compound, system, theory, remark, result
H₂ on O-precovered Ru(10-15) (8.9 O/nm²), surface cell area 1.35 nm², RPBE//rev-vdW-DF2, the same calculation in rev-vdW-DF2 missed its lab check on clean surfaces; the search may have missed a lower arrangement of the layer, binding energy to the surface (negative if bound) 0.07 eV
SiH2I2 adsorbed on amorphous SiO2 with 4.1 Si-CH3 per nm², "coverage 0.69 per nm², intact", ωB97M-V//r2SCAN+rVV10, "not checked against measurements; one small patch, and a learned potential made the glass", ΔE_ads (negative means binding) -0.61 eV
"CuCl/θ-CuAl₂(001) (Al termination, Cl precoverage 5.5 nm⁻²)", surface cell area 1.46 nm², r2SCAN+rVV10//rev-vdW-DF2, "the same calculation in rev-vdW-DF2 missed its lab check on clean surfaces; the layer rearranges into a higher form than its reference, and a lower one may exist", binding energy to the surface (negative if bound) -2.82 eV
CH₃CH₂CH₃ on Ni/Si-terminated NiSi(111), -, rev-vdW-DF2, this method missed its lab check, binding energy to the surface (negative if bound) -0.34 eV; ΔEf [CH₄(g)/H₂(g) reference] 0.99 eV
adsorption system BH₂OC(CH₃)(CHC(CH₃)(O)) on molybdenum (110), -, rev-vdW-DF2, this method missed its lab check, "binding energy to the surface (negative if bound) -3.42 eV; E_f (vs. BH₃(g), H₂O(g), CH₄(g), H₂(g)) 0.14 eV"
"H2S adsorbed on bare tetragonal SrTiO3(001), SrO-ended", "coverage 0.83 per nm², intact", HSE06-D3//r2SCAN+rVV10, "not checked against measurements; the real surface's reconstruction is left out; at best metastable, as a reacted form is lower in r2SCAN+rVV10", ΔE_ads (negative means binding) -0.55 eV
N₂ on Cl-precovered Rh(111) (7.0 Cl/nm²), surface cell area 1.01 nm², rev-vdW-DF2, this method missed its lab check on clean surfaces, binding energy to the surface (negative if bound) -0.10 eV
"SiH₂I₂ adsorbate on NH₂/NH-terminated β-Si₃N₄(0001) (6.0 NH₂ nm⁻², 6.0 NH nm⁻²)", associative (non-dissociative) adsorption at 0.67 nm⁻², rev-vdW-DF2//r2SCAN+rVV10, not checked against measurements, ΔE_ads (negative means binding) -0.55 eV
AlCl₂F on Al/Rh-terminated RhAl(110), -, RPBE//rev-vdW-DF2, "the same calculation in rev-vdW-DF2 missed its lab check; some starts fell apart, so it may be short-lived", "binding energy to the surface (negative if bound) -1.15 eV; E_f (vs. Al(s), HCl(g), HF(g), H₂(g)) -4.26 eV"
W(CO)₆ adsorbed on TiN(111) terminated by a complete O layer on the sites of the next N layer, associative (non-dissociative) adsorption at 1.08 nm⁻², r2SCAN+rVV10, not checked against measurements; an idealized termination, ΔE_ads (negative means binding) -0.47 eV
WF₆ adsorption complex on clean W(110), associative (non-dissociative) adsorption at 0.88 nm⁻², rev-vdW-DF2, "the same calculation in r2SCAN+rVV10 missed its lab check; at best metastable, as a reacted form is lower in r2SCAN+rVV10", ΔE_ads (negative means binding) -1.69 eV
OCH₃ on the hydroxylated (0001) face of alpha-phase Al₂O₃ bearing 15.3 bridging OH nm⁻², associative (non-dissociative) adsorption at 0.73 nm⁻², ωB97M-V//r2SCAN+rVV10, not checked against measurements, ΔE_ads (negative means binding) -0.38 eV
SiH₃ adsorbate on a clean RuAl(110) substrate, associative (non-dissociative) adsorption at 1.00 nm⁻², vdW-DF2, "the same calculation in r2SCAN+rVV10 missed its lab check; partly dissociated, with a bond stretched by over 18%; at best metastable, as a reacted form is lower in r2SCAN+rVV10", ΔE_ads (negative means binding) -2.01 eV
"acetylacetone (enol) adsorbed on fluorinated anatase TiO2(101), with 5.2 terminal F and 5.2 bridging F per nm²", associative (non-dissociative) adsorption at 0.86 nm⁻², HSE06-D3//r2SCAN+rVV10, not checked against measurements; a bond of the surface opens, ΔE_ads (negative means binding) -0.58 eV
"MeSO3H adsorbed on Si(100)-(2×1), with one Cl on each dimer atom", associative (non-dissociative) adsorption at 0.85 nm⁻², rev-vdW-DF2//r2SCAN+rVV10, not checked against measurements, ΔE_ads (negative means binding) -0.26 eV
"B₂H₆ on the OH/H-terminated Si₀.₅Ge₀.₅(100) surface (OH on each dimer's Si, H on its Ge, on alternate sides of the row)", associative (non-dissociative) adsorption at 0.82 nm⁻², r2SCAN+rVV10, not checked against measurements; one random arrangement of the alloy, ΔE_ads (negative means binding) -0.29 eV
bare m-HfO₂(001) with adsorbed SiH₄, associative (non-dissociative) adsorption at 0.95 nm⁻², HSE06-D3//r2SCAN+rVV10, "not checked against measurements; the surface is metastable, as it has a lower form; at best metastable, as a reacted form is lower in r2SCAN+rVV10; a bond of the surface opens", ΔE_ads (negative means binding) -1.75 eV
CH₂CHNH₂ on Al/Ni-terminated NiAl(110), -, rev-vdW-DF2, this method missed its lab check, "binding energy to the surface (negative if bound) -0.86 eV; ΔE_form with CH₄, NH₃ and H₂ gases as the energy reference 1.93 eV"
N2 adsorbed on Si-terminated IrSi(011) (axes b < a < c), -, RPBE//rev-vdW-DF2, the same calculation in rev-vdW-DF2 missed its lab check, binding energy to the surface (negative if bound) 0.05 eV; ΔEf [NH₃(g)/H₂(g) reference] 1.66 eV
adsorbed H₂S on clean CoSi₂(111) with a Si–Co–Si triple layer as the outermost layer, associative (non-dissociative) adsorption at 0.91 nm⁻², r2SCAN+rVV10, "not checked against measurements; at best metastable, as a reacted form is lower in r2SCAN+rVV10", ΔE_ads (negative means binding) -0.83 eV
isobutene adsorbed on bare Cu(111), associative (non-dissociative) adsorption at 1.14 nm⁻², vdW-DF2, the same calculation in r2SCAN+rVV10 missed its lab check, ΔE_ads (negative means binding) -0.40 eV
"Hf(OtBu)4 adsorbed on 4H-SiC(0001), with one OH on each top Si atom", associative (non-dissociative) adsorption at 0.56 nm⁻², r2SCAN+rVV10, not checked against measurements; an idealized termination, ΔE_ads (negative means binding) -0.88 eV
Ir(EtCp)(chd) adsorbed on Ir(111) precovered with 5.6 NH per nm², "1.61 nm² cell, chd: 1,3-cyclohexadiene", RPBE//rev-vdW-DF2, the same calculation in rev-vdW-DF2 missed its lab check on clean surfaces; the layer has a lower arrangement that the search missed; the search may have missed a lower arrangement of the layer, binding energy to the surface (negative if bound) 0.31 eV
atomic Cl adsorbed on Si-terminated NiSi2(111) precovered with 3.3 (EtCp) per nm², surface cell area 1.54 nm², optB88-vdW//rev-vdW-DF2, the same calculation in rev-vdW-DF2 missed its lab check on clean surfaces; the layer rearranges into a lower form than its reference; the search may have missed a lower arrangement of the layer, binding energy to the surface (negative if bound) -3.23 eV